First-principles data

| compound | space group | case | method | lowest zone-center optical phonon frequency (negative if imaginary) [cm-1] |
|---|---|---|---|---|
| NbRhCo₂ | P4/mmm | - | SevenNet-l3i5 (machine-learned potential) | 40.19 |
| hexagonal close-packed Ir | - | +1.2% biaxial strain in the (11-20) plane | DFT-HSE06 | 116.7 |